Computed values

PBE0-D3(BJ)//ωB97X-D3(BJ) gives gaseous GaEtCl (name: chloro(ethyl)gallium) (remark: not checked against measurements) a first vertical ionization energy of 7.84 eV, an IP_ad of 6.87 eV, a vertical electron affinity (VEA) of 1.24 eV, an adiabatic electron affinity (EA_a) of 1.75 eV and a VDE of the anion of 2.07 eV.

r2SCAN-D4//ωB97X-D3(BJ) predicts that gaseous GeMeCl2 (name: dichloro(methyl)germanium) (remark: not checked against measurements) has a first vertical ionization energy of 8.76 eV, an IP_ad of 7.75 eV, a vertical electron affinity (VEA) of 1.87 eV, an adiabatic electron affinity (EA_a) of 2.75 eV and a VDE of the anion of 3.29 eV.

PBE0-D3(BJ)//ωB97X-D3(BJ) gives gaseous SiH2(NEt2) (name: (diethylamido)dihydridosilicon) (remark: not checked against measurements) a first vertical ionization energy of 6.92 eV, an IP_ad of 6.22 eV, a vertical electron affinity (VEA) of 0.26 eV, an adiabatic electron affinity (EA_a) of 1.00 eV and a VDE of the anion of 1.81 eV.

PBE0-D3(BJ)//ωB97X-D3(BJ) predicts that gaseous ZnHCl (name: chlorohydridozinc) (remark: not checked against measurements) has a first vertical ionization energy of 11.46 eV, an IP_ad of 11.28 eV, an adiabatic electron affinity (EA_a) of 0.32 eV and a VDE of the anion of 1.37 eV.